Computed values

When a (10-10) film of ScRuIn (about 11 Å thick (on the ordered crystal's own axes), with Si for the outermost In) is calculated with HSE06, the E_vac − EF is 4.13 eV. When a (001)-oriented CeAgSi₂ surface [Cmcm] (6.2 Å thick film) is calculated with PBEsol, the E_vac − EF is 3.88 eV. When a (110)-oriented MnCo₂Ga₃ surface [P4/mmm] (5.9 Å thick film) is calculated with PBEsol, the E_vac − EF is 4.77 eV. We ran vdW-DF3-opt2 on a (100)-oriented AgCu₇ surface [I4/mmm] (9.1 Å thick film) and found that its E_vac − EF is 4.74 eV. When a (100)-oriented Ca₃PdZn₈ surface [C2/m] (8.7 Å thick film) is calculated with EV93, the E_vac − EF is 3.00 eV. When a (112̄0)-oriented GeC surface [P6̄m2] (8.0 Å thick film) is calculated with r2SCAN, the E_vac − EF is 4.94 eV. We ran r2SCAN on a two-dimensional (2D) nanosheet of HfZrVS₆ and found that its E_vac − EF is 6.34 eV. When a (110)-oriented PtAu₃ surface [P4/mmm] (6.1 Å thick film) is calculated with TM, the E_vac − EF is 5.35 eV. We ran rMS-RPBEl on a (110)-oriented ScTiCo₂ surface [P4/mmm] (6.3 Å thick film) (remark: doubtful) and found that its E_vac − EF is 3.93 eV. When the (010) surface of TaNbW6 [Imm2] (4.5 Å film) is calculated with PBEsol, the E_vac − EF is 4.68 eV. When a (001)-oriented MnCo₅Ga₆ surface [Immm] (6.0 Å thick film) is calculated with r2SCAN+rVV10 (remark: doubtful), the E_vac − EF is 4.78 eV. When a (101)-oriented La₃Zn₂ surface [I4/mmm] (3.7 Å thick film) is calculated with r2SCAN, the E_vac − EF is 2.75 eV. When a (110)-oriented Ta₄Rh surface [I4/m] (5.0 Å thick film) is calculated with r2SCAN+D3(BJ)-ATM, the E_vac − EF is 4.06 eV. When a (100)-oriented Y₂Pt₂In surface [P4/mbm] (15.4 Å thick film) is calculated with WC, the E_vac − EF is 2.80 eV. We ran SCAN+rVV10 on a (100)-oriented HfTi₂O surface [Cmmm] (4.6 Å thick film) and found that its E_vac − EF is 3.95 eV. We ran HISS on the (110) surface of Ta2W2VC5 [I4/mmm] (8.7 Å film) and found that its E_vac − EF is 3.93 eV.